When Fe5O(PO4)3 (P21/m) is calculated with r2SCAN+U, the shear modulus G is 36 GPa and the E is 96 GPa.
When the hafnium tantalum nitride Hf4TaN4 (I4/m) is calculated with DFT-r2SCAN, the shear modulus G is 158 GPa and the E is 395 GPa.
We ran r2SCAN+rVV10 on Bi4O5I2 (P21/c) and found that its shear modulus G is 16 GPa and its E is 42 GPa.
We ran DFT-r2SCAN on BiInO4 (P21/c) and found that its shear modulus G is 67 GPa and its E is 175 GPa.
We ran DFT-r2SCAN on TaV4Tc3 (Im-3m) and found that its shear modulus G is 112 GPa and its E is 292 GPa.
We ran DFT-r2SCAN on CaPtZn2 (Cmcm) and found that its shear modulus G is 23 GPa and its E is 60 GPa.
When the nickel gold germanide NiAuGe2 (P-3m1) is calculated with DFT-r2SCAN, the shear modulus G is 40 GPa and the E is 109 GPa.
We ran DFT-r2SCAN on the barium magnesium fluoride Ba6Mg11F34 (P-1) and found that its shear modulus G is 38 GPa and its E is 96 GPa.
When Sr6YAl(BO3)6 (R-3) is calculated with DFT-r2SCAN, the shear modulus G is 50 GPa and the E is 128 GPa.
When intermetallic Y2ReAl3 (P63/mmc) is calculated with DFT-r2SCAN, the shear modulus G is 68 GPa and the E is 168 GPa.
When CuGaTeS (Cc) is calculated with r2SCAN+rVV10, the shear modulus G is 33 GPa and the E is 86 GPa.
We ran DFT-r2SCAN on β-BFO and found that its shear modulus G is 73 GPa and its E is 192 GPa.
We ran r2SCAN+rVV10 on intermetallic AgZn5 (P-62m) and found that its shear modulus G is 61 GPa and its E is 154 GPa.
We ran DFT-r2SCAN on intermetallic Fe6Ga2Al (C2/m) and found that its shear modulus G is 57 GPa and its E is 153 GPa.
We ran DFT-r2SCAN on Mn2Te3O8 (C2/c) and found that its shear modulus G is 25 GPa and its E is 62 GPa.
When the calcium gadolinium selenide Ca4GdSe5 (I4/mmm) is calculated with DFT-r2SCAN, the shear modulus G is 38 GPa and the E is 94 GPa.
We ran r2SCAN+rVV10 on the yttrium zirconium nitride YZrN2 (R-3m) and found that its shear modulus G is 159 GPa and its E is 385 GPa.
When the radium manganese bismuth oxide Ra2Mn2Bi2O (P63/mmc) is calculated with r2SCAN+rVV10, the shear modulus G is 26 GPa and the E is 65 GPa.
When the lithium neodymium antimonide LiNdSb2 (P4/nmm) is calculated with DFT-r2SCAN, the shear modulus G is 32 GPa and the E is 80 GPa.
We ran DFT-r2SCAN on NbMoAl6 (P4/mmm) and found that its shear modulus G is 110 GPa and its E is 262 GPa.
We ran DFT-r2SCAN on TiSn2O6 (P42/mnm) and found that its shear modulus G is 104 GPa and its E is 270 GPa.
We ran DFT-r2SCAN on orthorhombic strontium zirconium oxide (Pnma) and found that its shear modulus G is 90 GPa and its E is 227 GPa. Experiment gives it a Young's modulus of 170 GPa (perovskite).
We ran DFT-r2SCAN on dicalcium germanate (P-3m1) and found that its shear modulus G is 45 GPa and its E is 116 GPa.
We ran DFT-r2SCAN on Ti3C2 (P-3m1) and found that its shear modulus G is 52 GPa and its E is 141 GPa.
We ran DFT-r2SCAN on Mg2NbN3 (P21/c) and found that its shear modulus G is 133 GPa and its E is 316 GPa.
We ran r2SCAN+rVV10 on CdBe4Te5 (I-4) and found that its shear modulus G is 34 GPa and its E is 84 GPa.
When Nb4CN3 (R-3m) is calculated with DFT-r2SCAN, the shear modulus G is 148 GPa and the E is 379 GPa.
We ran r2SCAN+rVV10 on caesium auride oxide (P63/mmc) and found that its shear modulus G is 5 GPa and its E is 13 GPa.
When D019 Fe3Sn (P63/mmc) is calculated with DFT-r2SCAN, the shear modulus G is 52 GPa and the E is 136 GPa.
When intermetallic Ba3Zn4 (Cmcm) is calculated with DFT-r2SCAN, the shear modulus G is 7 GPa and the E is 18 GPa.
We ran DFT-r2SCAN on intermetallic La2Fe2Co15 (R-3m) and found that its shear modulus G is 47 GPa and its E is 127 GPa.
When SrCo2(AsO4)2 (P-3) is calculated with r2SCAN+U, the shear modulus G is 20 GPa and the E is 56 GPa.